{"compound": "tetragonal Ta2MnAu9", "space_group": "P4/mmm, no. 123", "method": "optB86b-vdW", "net spin moment [Bohr magnetons per atom]": 0.40}
{"compound": "hexagonal CoNi7", "space_group": "P-6m2, no. 187", "method": "PBEsol", "net spin moment [Bohr magnetons per atom]": 0.76}
{"compound": "tetragonal MnReIr8", "space_group": "P4/m, no. 83", "system": "magnetic moments in a 120° spiral", "method": "r2SCAN", "net spin moment [Bohr magnetons per atom]": 0.00}
{"compound": "cubic Fe6PtPd", "space_group": "Fm-3m, no. 225", "system": "+1.5% uniaxial deformation along [001]", "method": "mBEEF", "net spin moment [Bohr magnetons per atom]": 2.30}